Calculated properties

BaIr2In5 (space group Immm), (010) surface, 11.8 Å film by DFT-LDA -> DOS within ~0.2 eV of E$_F$ 0.570 states/eV per atom
AuZn4Ga (space group P4/mmm), (110) surface, 7.3 Å film by HSE06 hybrid DFT (remark: doubtful) -> DOS within ~0.2 eV of E$_F$ 0.207 states/eV per atom
PtRhW (space group Imm2), (100) face, 4.1 Å thick film by GGA-PBEsol -> DOS within ~0.2 eV of E$_F$ 1.063 states/eV per atom
ULi$_2$N$_2$ (space group P-3m1) by r2SCAN meta-GGA -> DOS within ~0.2 eV of E$_F$ 0.236 states/eV per atom, spin polarisation of the electronic states near the Fermi level 99.96 %, largest local spin magnetic moment μ$_{spin}$ 1.595 μB
W$_2$Ti (space group I4/mmm) by r²SCAN+SOC -> DOS within ~0.2 eV of E$_F$ 0.895 states/eV per atom, mean carrier speed at the Fermi energy 4.393 10⁵ m/s
HfZr5Ru4 (space group P4/mmm) by TASK -> DOS within ~0.2 eV of E$_F$ 0.445 states/eV per atom
Ca3Ni4In4 (space group I-43m), (001) surface, 7.7 Å film by GGA-PBEsol -> DOS within ~0.2 eV of E$_F$ 0.764 states/eV per atom
Ti2RhS4 (space group C2/m), (110) surface, 9.7 Å film by GGA-PBEsol -> DOS within ~0.2 eV of E$_F$ 0.464 states/eV per atom
AlIn$_8$ (space group I4/mmm), (100) face, 5.1 Å thick film by r2SCAN meta-GGA -> DOS within ~0.2 eV of E$_F$ 0.566 states/eV per atom
CuPd$_2$Fe (space group P4/mmm), (110) face, 3.8 Å thick film by HSE06 hybrid DFT (remark: doubtful: the cells may be in different spin or electronic states, so their differences needn't come from the stated change) -> DOS within ~0.2 eV of E$_F$ 0.266 states/eV per atom, spin polarisation of the electronic states near the Fermi level -12.65 %
ZnCrTi$_2$ (space group P4/mmm) by DFT-LDA -> DOS within ~0.2 eV of E$_F$ 1.007 states/eV per atom, mean carrier speed at the Fermi energy 2.764 10⁵ m/s
FeRhSe2 (space group P-4m2), sheet, 1 layer by r²SCAN-L -> DOS within ~0.2 eV of E$_F$ 0.436 states/eV per atom
TiZrN (space group Pmmn), (100) face, 9.5 Å thick film by optB86b-vdW -> DOS within ~0.2 eV of E$_F$ 0.843 states/eV per atom
CrPd5Au6 (space group Immm), (001) surface, 6.0 Å film by GGA-PBEsol (remark: not the ground state) -> DOS within ~0.2 eV of E$_F$ 0.956 states/eV per atom, spin polarisation of the electronic states near the Fermi level 37.28 %, largest local spin magnetic moment μ$_{spin}$ 3.256 μB
Rh$_2$Cr (space group I4/mmm), (110) face, 9.4 Å thick film by MS-PBEl -> DOS within ~0.2 eV of E$_F$ 1.072 states/eV per atom
ZrMo4 (space group I4/m), (100) surface, 3.6 Å film by SG4 -> DOS within ~0.2 eV of E$_F$ 1.180 states/eV per atom
TiWMoAl (space group F-43m) by rev-vdW-DF2 -> DOS within ~0.2 eV of E$_F$ 1.104 states/eV per atom, mean carrier speed at the Fermi energy 2.539 10⁵ m/s
V2Ru2Ga (space group Cmcm), (110) surface, 11.9 Å film by HSE06 hybrid DFT -> DOS within ~0.2 eV of E$_F$ 0.325 states/eV per atom
SiC (space group Cm), (010) face, 7.4 Å thick film by r2SCAN meta-GGA -> DOS within ~0.2 eV of E$_F$ 0.348 states/eV per atom
CrV$_8$ (space group I4/mmm), (101) face, 5.6 Å thick film by HISS -> DOS within ~0.2 eV of E$_F$ 0.616 states/eV per atom
V$_2$ScB$_6$ (space group P6/mmm) by r²SCAN+D3(BJ)-ATM -> DOS within ~0.2 eV of E$_F$ 0.293 states/eV per atom
AuZr$_3$ (space group P4/mmm) by r²SCAN+SOC -> DOS within ~0.2 eV of E$_F$ 0.740 states/eV per atom
Ga$_2$Ag$_3$Sr (space group C2/m), (110) face, 4.1 Å thick film by HSE06 hybrid DFT -> DOS within ~0.2 eV of E$_F$ 0.440 states/eV per atom
FeNaP (space group P4/nmm) by HSE06 hybrid DFT -> DOS within ~0.2 eV of E$_F$ 0.238 states/eV per atom
OsPuB$_4$ (space group Cmmm), (010) face, 9.4 Å thick film by HSE06 hybrid DFT (remark: not the ground state) -> DOS within ~0.2 eV of E$_F$ 0.174 states/eV per atom, spin polarisation of the electronic states near the Fermi level 9.06 %, largest local spin magnetic moment μ$_{spin}$ 4.485 μB
InY$_5$Se$_4$ (space group I4/m) by r2SCAN meta-GGA -> DOS within ~0.2 eV of E$_F$ 0.347 states/eV per atom
Sn$_5$In$_2$ (space group Immm), (100) face, 5.0 Å thick film by GAM (remark: doubtful) -> DOS within ~0.2 eV of E$_F$ 0.630 states/eV per atom
MnTi$_4$Zr (space group C2/m) by DFT-LDA -> DOS within ~0.2 eV of E$_F$ 0.929 states/eV per atom
YAgAl (space group P-62m), (10-10) surface, 12.4 Å film by vdW-DF3-opt2 -> DOS within ~0.2 eV of E$_F$ 0.739 states/eV per atom
Al$_2$AgV (space group P4/mmm), (110) face, 3.9 Å thick film by r2SCAN meta-GGA -> DOS within ~0.2 eV of E$_F$ 0.308 states/eV per atom
Sc$_5$CN$_4$ (space group I4/m) by optB88-vdW -> DOS within ~0.2 eV of E$_F$ 0.306 states/eV per atom
SnInAu$_2$Ba (space group I-4m2), (100) face, 4.6 Å thick film by DFT-LDA (remark: doubtful) -> DOS within ~0.2 eV of E$_F$ 0.616 states/eV per atom